We ran transition-state theory on rev-vdW-DF2//r2SCAN+rVV10 on the reaction Ru(chd)(CO)3 → Ru(chd)(CO)2* + CO* (Ru(chd)(CO)3 = tricarbonyl(1,3-cyclohexadiene)ruthenium) on native-oxide model for ruthenium consisting of a disordered RuO2 layer on Ru(0001) with 3.8 OH per square nanometre (cell footprint 1.57 nm², gas pressure set to 10 Pa) (remark: this method missed its lab check on sticking probabilities; a lower, reacted state exists; its electronic state is in doubt; one patch of a glass that a learned potential made; with estimated vibrations) and found that its log10 of the rate constant from the adsorbed state in s⁻¹ at 250 °C is 2.8. When the reaction O-H* + MoO2Cl2 → O-MoO2Cl* + HCl at a full inhibitor layer of bis(dimethylamino)dimethylsilane (bound by SiMe2(NMe2)2 + H* → SiC4H12N* + C2H7N; 2.0 per nm²), less one molecule per cell, on amorphous MoO3 with 4.1 OH/nm² (model of the native oxide on Mo) (cell footprint 1.46 nm², gas pressure set to 10 Pa) is calculated with transition-state theory on HSE06-D3(BJ)//r2SCAN+rVV10 (remark: not checked against measurements; one patch of a glass that a learned potential made; with estimated vibrations), the E_a(from adsorbed state, 400 °C) in the Arrhenius rate law is 0.49 eV, the log10 of the rate constant from the adsorbed state in s⁻¹ at 400 °C is 8.4, the decadic logarithm of the reverse reaction rate constant, k in s⁻¹, at 400 °C is 9.0 and the log10 of the reactive sticking coefficient at 400 °C is -2.9. When H2 adsorbed on methylated amorphous SiO2 (a model of SiOCH), with 2.8 Si-CH3 and 1.4 OH per nm², carrying the product of O-H* + CoCp2 → O-Co(C5H5)* + CpH (surface cell area 1.45 nm²) is calculated with r2SCAN+rVV10 (remark: one patch of a glass that a learned potential made; the precursor's own reaction is doubtful; the slab may have a lower form), the supercell dipole moment change due to adsorption, positive when the positive end points to the vacuum is -0.01 e Å, the shift in the adsorption energy due to zero-point vibrations is 0.17 eV and the ΔS_ads (harmonic, 250 °C, 1 bar) is -130 J/(mol K). We ran transition-state theory on optB88-vdW//r2SCAN+rVV10 on HfCl4 adsorbed on a full inhibitor layer of aniline (bound by aniline → C6H6N* + H*; 1.7 per nm²) on clean amorphous HfO2 (cell footprint 1.19 nm², gas pressure set to 10 Pa) (remark: not checked against measurements; one patch of a glass that a learned potential made; with estimated vibrations) and found that its log10 θ_eq of the intact molecule at 250 °C, neglecting reactions is 0.0. We ran transition-state theory on optB88-vdW//r2SCAN+rVV10 on the reaction Mo(MeCp)(CO)2(NO) → Mo(MeCp)(CO)2(NO)* (between the inhibitors; Mo(MeCp)(CO)2(NO) = dicarbonyl(methylcyclopentadienyl)(nitrosyl)molybdenum) at a full inhibitor layer of butanethiol (bound by BuSH → C4H9S* + ½ H2; 6.1 per nm²), less one molecule per cell, on clean (110) surface of tungsten (cell footprint 1.48 nm², gas pressure set to 10 Pa) (remark: not checked against measurements; from a constrained structure, not a true saddle; the reference layer relaxed to a lower form; the top may be a constrained point on the way into the layer; with estimated vibrations) and found that its E_a(from adsorbed state, 250 °C) in the Arrhenius rate law is 1.58 eV, its log10 of the rate constant from the adsorbed state in s⁻¹ at 250 °C is -3.2, its decadic logarithm of the reverse reaction rate constant, k in s⁻¹, at 250 °C is -6.6 and its log10 of the reactive sticking coefficient at 250 °C is -14.0. We ran transition-state theory on optB88-vdW//r2SCAN+rVV10 on Mo(CO)6 adsorbed on a full inhibitor layer of N,N-dimethylaniline (bound by PhNMe2 → C8H10N* + ½ H2; 2.0 per nm²), less one molecule per cell, on clean (110) surface of molybdenum (cell footprint 1.54 nm², gas pressure set to 10 Pa) (remark: not checked against measurements; the adsorbed molecule has taken so much charge that it has all but reacted; with estimated vibrations) and found that its log10 θ_eq of the intact molecule at 250 °C, neglecting reactions is 0.0. When the reaction ZrCp(NMe2)3 → Zr(C5H5)(NMe2)2* + NMe2* (ZrCp(NMe2)3 = (cyclopentadienyl)tris(dimethylamido)zirconium) at a full inhibitor layer of aniline (bound by aniline → C6H6N* + ½ H2; 4.5 per nm²) on TiN (100), bare (cell footprint 1.78 nm², gas pressure set to 10 Pa) is calculated with transition-state theory on rev-vdW-DF2//r2SCAN+rVV10 (remark: not checked against measurements; from a constrained structure, not a true saddle; its electronic state is in doubt; the inhibitors move aside, over an unknown barrier; with estimated vibrations), the E_a(from adsorbed state, 250 °C) in the Arrhenius rate law is 5.07 eV and the log10 of the rate constant from the adsorbed state in s⁻¹ at 250 °C is -40.8. We ran optB88-vdW//r2SCAN+rVV10 on the reaction C6H5S* + H2 → PhSH + H* at a full inhibitor layer of benzenethiol (bound by PhSH → C6H5S* + ½ H2; 5.4 per nm²) on clean (111) surface of copper (surface cell area 1.48 nm²) (remark: r2SCAN+rVV10 missed its lab check on layers' densities and losses; a higher saddle may lie on the way) and found that its E_TS relative to the separated reactants is 1.05 eV and its largest on-path barrier, referenced to a local minimum along the path is 0.67 eV. We ran HSE06-D3(BJ)//r2SCAN+rVV10 on the reaction Ru(dmpd)* + H2 → RuH(dmpd)* + H* (with that H on an atom that held the fragment) on hydroxylated monoclinic ZrO2(-111), with 4.5 bridging OH per nm², carrying the product of O-H* + Ru(dmpd)2 → O-Ru(dmpd)* + Hdmpd (surface cell area 1.33 nm²) (remark: not checked against measurements; the precursor's own reaction is doubtful) and found that its E_TS relative to the separated reactants is 0.35 eV and its energy of the adsorbed products relative to the separated reactants is -0.62 eV. When the reaction Hf(MeCp)2Me(OMe) → C14H19HfO* + H* (by C-H scission; Hf(MeCp)2Me(OMe) = methoxo(methyl)bis(methylcyclopentadienyl)hafnium) on clean (0001) surface of ruthenium (surface cell area 1.01 nm²) is calculated with rev-vdW-DF2//r2SCAN+rVV10 (remark: r2SCAN+rVV10 missed its lab check on barriers; crowded by its periodic images; other bonds change too; the adsorbed molecule has a nearly broken bond), the ΔE‡ (from the adsorbed state) is 0.13 eV. When a full inhibitor layer of trimethoxy(propyl)silane (bound by Si(nPr)(OMe)3 → SiC6H15O3* + ½ H2) on clean c-TaN(100), distorted (in-plane cell area 1.54 nm², areal density of 1.3 molecules/nm²) is calculated with r2SCAN+rVV10 (remark: its electronic state is in doubt), the maximum opening diameter after the weakest-bound molecule is lost is 7.3 angstrom, the surface coverage θ from the molecules' van der Waals radii is 0.72, the largest gap diameter is 3.8 angstrom and the mean height of the topmost atoms of the molecules above the surface is 4.1 angstrom. When diethylzinc adsorbed on a full inhibitor layer of aniline (bound by aniline + OH* → C6H6N* + H2O; 4.5 per nm²), less one molecule per cell, on amorphous Al2O3 surface bearing 7.2 OH groups per nm² (surface cell area 1.11 nm²) is calculated with transition-state theory on r2SCAN+rVV10 (remark: not checked against measurements; crowded by its periodic images; one patch of a glass that a learned potential made; the slab has a lower form; with estimated vibrations), the Arrhenius activation energy E_a,des for desorption of the intact molecule, T = 250 °C is 0.51 eV, the log10 of the attempt frequency for molecular desorption in s⁻¹ at 250 °C is 17.0, the lg(k_des/s⁻¹), molecular desorption, T = 150 °C is 10.9, the lg(k_des/s⁻¹), molecular desorption, T = 250 °C is 12.1 and the lg(k_des/s⁻¹), molecular desorption, T = 350 °C is 12.8.